Computed values

Q: What does VASP (PBE-D3) give for ATO-type AlPO4 at 325 K and 4 bar (CF4 alone)?
A: The activation barrier for diffusion in the crystal is 0.278 RT and the log10 of the zero-pressure isotherm slope (Henry constant) in mmol/(g bar) is 0.447.

Task: estimate the VASP (PBE-D3) result for SiO₂ (ATO, 250 K, 6 bar) (unary Kr adsorption).
Answer: activation barrier for diffusion in the crystal 0.290 RT and log10 of the zero-pressure isotherm slope (Henry constant) in mmol/(g bar) 1.64